Q: What does HSE06-D3(BJ) on r2SCAN+rVV10 geometries give for a single boron atom on a perfect, unsupported hexagonal SiO2 double layer (remark: r2SCAN+rVV10 missed the one such barrier measured; partly strain, at r2SCAN+rVV10's lattice constant)?
A: The energy barrier from its landing spot through the sheet to the opposite side is 0.23 eV, the energy of the membrane-crossing transition state relative to the separated atom and sheet is 0.01 eV and the barrier to pass through the sheet from its deepest site is 0.38 eV.

Q: What does r2SCAN+rVV10 give for Li adatom on free-standing DV-graphene with 4 rim C atoms exchanged for N (remark: not checked against measurements; the atom falls into the opening, which then holds it; leaving the opening costs more)?
A: The trans-sheet penetration energy barrier measured from the as-landed position is 0.00 eV.

Task: estimate the rev-vdW-DF2 on r2SCAN+rVV10 geometries result for one Bi atom on free-standing monolayer h-BN with a single B vacancy (remark: not checked against measurements; the saddle is unconfirmed; assumes that the spin changes freely).
Answer: trans-sheet penetration energy barrier measured from the as-landed position 6.65 eV

Task: estimate the r2SCAN+rVV10 result for Ga adatom on free-standing 1H-MoS2 monolayer with a MoS_3 vacancy cut from the upper face, one Mo removed with three of its S neighbours (remark: not checked against measurements; a trap on the path costs more to leave; from below, a trap on the path costs more to leave; leaving the opening costs more).
Answer: penetration barrier from above, relative to the landing site 0.22 eV and energy barrier for penetration through the sheet from below, measured from the landing site 0.21 eV

Task: estimate the r2SCAN+rVV10 result for one Ir atom on free-standing monolayer 1T-ZrS2 with two S vacancies, one in each face and as close as they can be (remark: not checked against measurements; the empty opening is metastable; leaving the opening costs more).
Answer: trans-sheet penetration energy barrier measured from the as-landed position 1.69 eV

Task: estimate the r2SCAN+rVV10 result for Cr on free-standing 1L h-BN with a V_B under +4% biaxial strain (tensile) (remark: not checked against measurements; leaving the opening costs more).
Answer: trans-sheet penetration energy barrier measured from the as-landed position 0.78 eV

Q: What does RPBE on r2SCAN+rVV10 geometries give for Zr/1H-MoS2 free-standing monolayer with one S2 double vacancy, both S atoms of a column removed (one Zr atom) (remark: not checked against measurements)?
A: The trans-sheet penetration energy barrier measured from the as-landed position is 4.29 eV.

Task: estimate the RPBE on r2SCAN+rVV10 geometries result for one Sb atom on free-standing monolayer 1H-MoTe2 with one Te vacancy in the upper face (remark: not checked against measurements).
Answer: penetration barrier from above, relative to the landing site 5.21 eV and energy barrier for penetration through the sheet from below, measured from the landing site 1.70 eV

Task: estimate the HSE06+rVV10 on r2SCAN+rVV10 geometries result for lone In adatom on a suspended 1H-MoS2 sheet, one layer thick, with a 21.8° tilt boundary of pentagons and heptagons with Mo-Mo bonds (remark: not checked against measurements).
Answer: trans-sheet penetration energy barrier measured from the as-landed position 2.68 eV

Task: estimate the HSE06+rVV10 on r2SCAN+rVV10 geometries result for an Pd adatom on substrate-free graphene with a 5/7-ring tilt grain boundary of misorientation 21.8° (remark: not checked against measurements; assumes that the spin changes freely).
Answer: trans-sheet penetration energy barrier measured from the as-landed position 7.56 eV

Q: What does RPBE on r2SCAN+rVV10 geometries give for one Au atom on free-standing monolayer 1H-MoS2 with two S vacancies, one in each face and as close as they can be, at 2% biaxial tension (remark: not checked against measurements; the top is a crossing of two electronic states; leaving the opening costs more)?
A: The trans-sheet penetration energy barrier measured from the as-landed position is 2.40 eV.

Q: What does rev-vdW-DF2 on r2SCAN+rVV10 geometries give for one Ni atom on suspended single-layer 1H-WS2 with a pair of neighbouring V_S in the upper face (remark: not checked against measurements)?
A: The penetration barrier from above, relative to the landing site is 3.78 eV and the energy barrier for penetration through the sheet from below, measured from the landing site is 2.58 eV.

Q: What does rev-vdW-DF2 on r2SCAN+rVV10 geometries give for one Ir atom on suspended single-layer 1H-MoS2 with a pair of neighbouring V_S in the upper face (remark: not checked against measurements; the highest hop lies on one face, not in the crossing)?
A: The penetration barrier from above, relative to the landing site is 3.44 eV and the energy barrier for penetration through the sheet from below, measured from the landing site is 1.34 eV.

Q: What does rev-vdW-DF2 on r2SCAN+rVV10 geometries give for one Nb atom on a free-standing octahedral (1T) HfSe2 monolayer missing one Se atom from its upper face (remark: not checked against measurements; may not be converged)?
A: The penetration barrier from above, relative to the landing site is 1.51 eV and the energy barrier for penetration through the sheet from below, measured from the landing site is 1.88 eV.

Task: estimate the HSE06+rVV10 on r2SCAN+rVV10 geometries result for one Sn atom on a free-standing InSe monolayer missing one Se atom from its upper face (remark: not checked against measurements; a trap on the path costs more to leave; assumes that the spin changes freely).
Answer: penetration barrier from above, relative to the landing site 2.25 eV and energy barrier for penetration through the sheet from below, measured from the landing site 1.78 eV

Q: What does r2SCAN+rVV10 give for h-BN monolayer, free-standing, with a 21.8° tilt grain boundary of 5- and 7-membered rings with like-atom B-B bonds, and one Zr atom (remark: not checked against measurements; assumes that the spin changes freely)?
A: The penetration barrier from above, relative to the landing site is 2.91 eV and the energy barrier for penetration through the sheet from below, measured from the landing site is 3.26 eV.